DFT results

With r2SCAN+U, we obtain for O<sub>4</sub>Ti<sub>3</sub> (space group C2/m) a ΔE<sub>f</sub> of -2.95 eV/atom.
With r2SCAN, we obtain for GaHf<sub>2</sub>Ni<sub>2</sub>Sb (space group I-42d) a ΔE<sub>f</sub> of -0.72 eV/atom.
With PBEsol, we obtain for Heusler Fe<sub>2</sub>GeTi a ΔE<sub>f</sub> of -0.56 eV/atom.
With r2SCAN, we obtain for L12-ordered CoNi<sub>3</sub> a ΔE<sub>f</sub> of 0.03 eV/atom.
Calculations on ordered GaSe<sub>0.5</sub>S<sub>0.5</sub> (space group P6<sub>3</sub>mc) with r2SCAN+rVV10 yield a ΔE<sub>f</sub> of -0.71 eV/atom.
Calculations on FeMn<sub>2</sub>O<sub>3</sub> (space group C2/m) with r2SCAN+U yield a ΔE<sub>f</sub> of -1.79 eV/atom.
Calculations on Ag<sub>3</sub>As<sub>11</sub> (space group Cm) with r2SCAN yield a ΔE<sub>f</sub> of 0.16 eV/atom.
With r2SCAN, we obtain for Cu<sub>2</sub>GeSb (space group P-6m2) a ΔE<sub>f</sub> of 0.09 eV/atom.
Calculations on GeSn<sub>2</sub>Te<sub>3</sub> (space group P3m1) with r2SCAN+rVV10 yield a ΔE<sub>f</sub> of -0.19 eV/atom.
Calculations on GaMoNb<sub>4</sub>Sn<sub>2</sub> (space group I4/mcm) with r2SCAN+rVV10 yield a ΔE<sub>f</sub> of -0.27 eV/atom.
With r2SCAN, we obtain for Cu<sub>2</sub>S<sub>2</sub>SiTe<sub>2</sub>Zn (space group C2) a ΔE<sub>f</sub> of -0.41 eV/atom.
With r2SCAN+rVV10, we obtain for F<sub>3</sub>N (space group R3c) a ΔE<sub>f</sub> of -0.57 eV/atom.
With PBEsol, we obtain for Ta4IrSi3 (space group I4/mcm) a ΔE<sub>f</sub> of -0.66 eV/atom.
With r2SCAN+rVV10, we obtain for BiSe<sub>2</sub>Ti (space group R-3m) a ΔE<sub>f</sub> of -0.91 eV/atom.
With r2SCAN, we obtain for Au<sub>4</sub>ScTi (space group P4/mmm) a ΔE<sub>f</sub> of -0.68 eV/atom.
With r2SCAN, we obtain for AsInS<sub>4</sub> (space group I-4) a ΔE<sub>f</sub> of -0.31 eV/atom.